First-principles data

PBE gives Co₃Be₂P (space group P3̄m1) a net moment of 0.00 μB/atom.